Simulation summary

crystal & case & method & remark & ⁶⁹Ga quadrupole coupling constant [MHz] & η$_Q$ \\
\hline
wurtzite gallium(III) nitride & nearest-neighbor V$_\text{N}$–H$_\text{i}$ pair, charge +1, spin 1/2, about Cs symmetry, nucleus: Ga with 4 N at 1.94 to 1.95 Å, 3.12 Å from the atom with the most spin, mean of 2 alike & HSE06 & this charge is never the stable one; the sign means little, as η is near 1 & 5.28 & 0.96 \\